kinetic Monte Carlo on BEEF-vdW (Quantum ESPRESSO) predicts that atomic oxygen on the Zr(0001) surface following a 1 L O2 exposure at 450 K has a coverage of adsorbed oxygen of 0.22 ML. kinetic Monte Carlo on the mean of r²SCAN and BEEF-vdW gives atomic oxygen on the Ru(0001) surface following a 13 L O2 exposure at 600 K a coverage of adsorbed oxygen of 0.50 ML. kinetic Monte Carlo on the mean of r²SCAN and BEEF-vdW gives atomic oxygen on the Os(0001) surface following a 100 L O2 exposure at 300 K a coverage of adsorbed oxygen of 0.63 ML. kinetic Monte Carlo on PET-MAD (a learned potential) predicts that oxygen on Pt(111) at +2% strain, after 300 L of O2 at 600 K has a coverage of adsorbed oxygen of 0.58 ML. kinetic Monte Carlo on PET-MAD (a learned potential) gives oxygen on a monolayer of Rh on Pt(111), after 1000 L of O2 at 250 K a coverage of adsorbed oxygen of 0.88 ML. kinetic Monte Carlo on PET-MAD (a learned potential) predicts that oxygen on a monolayer of Pd on Au(111), after 1 L of O2 at 600 K has a coverage of adsorbed oxygen of 0.26 ML. kinetic Monte Carlo on the mean of r²SCAN and BEEF-vdW gives oxygen on W(110), after 30 L of O2 at 600 K a coverage of adsorbed oxygen of 0.68 ML. kinetic Monte Carlo on PET-MAD (a learned potential) gives atomic oxygen on the Ag(111) surface following a 100 L O2 exposure at 300 K a coverage of adsorbed oxygen of 0.22 ML. kinetic Monte Carlo on PET-MAD (a learned potential) gives atomic oxygen on the Pd(111) surface following a 30 L O2 exposure at 200 K a coverage of adsorbed oxygen of 0.61 ML. kinetic Monte Carlo on the mean of r²SCAN and BEEF-vdW gives oxygen on a monolayer of Pt on Ru(0001), after 30 L of O2 at 400 K a coverage of adsorbed oxygen of 0.00 ML. kinetic Monte Carlo on PET-MAD (a learned potential) gives oxygen on a monolayer of Mo on W(110), after 30 L of O2 at 700 K a coverage of adsorbed oxygen of 0.77 ML. kinetic Monte Carlo on the mean of r²SCAN and BEEF-vdW predicts that oxygen on Rh(111), after 30 L of O2 at 600 K has a coverage of adsorbed oxygen of 0.47 ML.